{"compound": "Ba2ZnSi3", "space_group": "Fmmm, no. 69", "method": "DFT-PBEsol", "near-Fermi-level density of states (DOS, window half-width ≈ 0.4 eV) [states/eV per atom]": 0.434}
{"compound": "Ba2CuN2", "space_group": "I4/mmm, no. 139", "system": "Rb dopant on a Ba site (RbBa), substituted fraction x = 1/10", "method": "SCAN+rVV10", "near-Fermi-level density of states (DOS, window half-width ≈ 0.4 eV) [states/eV per atom]": 0.611}
{"compound": "Hf5Co2Au", "space_group": "I4/mcm", "method": "HSEsol", "near-Fermi-level density of states (DOS, window half-width ≈ 0.4 eV) [states/eV per atom]": 0.669}
{"compound": "D022 niobium trialuminide", "system": "Co dopant on an Al site (CoAl) (site 2 of 2), substituted fraction x = 1/27", "method": "r2SCAN+rVV10", "near-Fermi-level density of states (DOS, window half-width ≈ 0.4 eV) [states/eV per atom]": 0.260, "spin polarization near the Fermi level [%]": -8.23, "maximum local spin moment [μB]": 1.762}
{"compound": "Ca2Zn7In", "space_group": "P-4m2, no. 115", "system": "Ni dopant on a Zn site (NiZn) (site 3 of 5), Ni doping level: 7.14%", "method": "DFT-r2SCAN", "near-Fermi-level density of states (DOS, window half-width ≈ 0.4 eV) [states/eV per atom]": 0.452}
{"compound": "Sn4Si3Ge5", "space_group": "Cm, no. 8", "method": "DFT-r2SCAN", "near-Fermi-level density of states (DOS, window half-width ≈ 0.4 eV) [states/eV per atom]": 0.079}
{"compound": "ScPd2Ga", "space_group": "Fm-3m", "method": "DFT-PBEsol", "near-Fermi-level density of states (DOS, window half-width ≈ 0.4 eV) [states/eV per atom]": 0.510}
{"compound": "titanium trialuminide", "space_group": "C2/m, no. 12", "system": "Sc dopant on a Ti site (ScTi), substituted fraction x = 1/9", "method": "DFT-PBEsol", "remark": "doubtful: it relaxed to a cell whose proportions differ from the given one's by over 8%", "near-Fermi-level density of states (DOS, window half-width ≈ 0.4 eV) [states/eV per atom]": 0.563}
{"compound": "HfSnS2Te2", "space_group": "P-3m1, no. 164", "method": "optB88-vdW", "remark": "doubtful", "near-Fermi-level density of states (DOS, window half-width ≈ 0.4 eV) [states/eV per atom]": 0.216}
{"compound": "B2 PdCu", "space_group": "Pm-3m, no. 221", "system": "Pt dopant on a Cu site (PtCu), Pt doping level: 6.25%", "method": "DFT-PBEsol", "near-Fermi-level density of states (DOS, window half-width ≈ 0.4 eV) [states/eV per atom]": 1.004}
{"compound": "Ca6Sn2NS", "space_group": "Fm-3m, no. 225", "method": "r2SCAN+rVV10", "near-Fermi-level density of states (DOS, window half-width ≈ 0.4 eV) [states/eV per atom]": 0.469}
{"compound": "MgTaIr2", "space_group": "P4/mmm, no. 123", "system": "neutral vacancy on the Ta sublattice (VTa), 32-atom simulation cell", "method": "DFT (LDA)", "near-Fermi-level density of states (DOS, window half-width ≈ 0.4 eV) [states/eV per atom]": 0.433}
{"compound": "TaWMo2S8", "space_group": "Pm, no. 6", "method": "HSE06+D3(BJ)", "near-Fermi-level density of states (DOS, window half-width ≈ 0.4 eV) [states/eV per atom]": 0.166}
{"compound": "RhCoAl2", "space_group": "Fm-3m", "system": "neutral Rh vacancy, 32-atom cell", "method": "DFT-HSE06", "near-Fermi-level density of states (DOS, window half-width ≈ 0.4 eV) [states/eV per atom]": 0.199}
{"compound": "Sc2ZrAl6", "space_group": "P6/mmm", "system": "neutral Al-on-Sc antisite, 54-atom cell", "method": "DFT-PBEsol", "near-Fermi-level density of states (DOS, window half-width ≈ 0.4 eV) [states/eV per atom]": 0.386}
{"compound": "Ti2Co4Al3", "space_group": "P-3m1", "method": "N12", "near-Fermi-level density of states (DOS, window half-width ≈ 0.4 eV) [states/eV per atom]": 0.740, "spin polarization near the Fermi level [%]": 9.55, "maximum local spin moment [μB]": 0.429}